First-principles data

rev-vdW-DF2 predicts that the reaction Hf(N(CH3)2)(NH2)* → Hf(N(CH3)2)* + NH2* on Hf/N-terminated HfN(100) (remark: the program warned about an electronic state) has a Hf–N distance in the transition state, breaking bond of 3.22 angstrom, a ν‡ (magnitude of the imaginary frequency, fixed slab) of 148 cm⁻¹, a net QTAIM charge on the adsorbate in the transition state of -0.61 e and a zero-point energy correction to the forward activation energy of 0.00 eV.